Q: What does r²SCAN give for FeCo₂Ga₄ (space group No. 139)?
A: The interband imaginary permittivity ε″ at 0.5 eV is 38, the interband imaginary permittivity ε″ at 0.75 eV is 43, the interband imaginary permittivity ε″ at 1 eV is 39, the interband imaginary permittivity ε″ at 1.25 eV is 40, the interband imaginary permittivity ε″ at 1.5 eV is 30 and the interband imaginary permittivity ε″ at 2 eV is 16.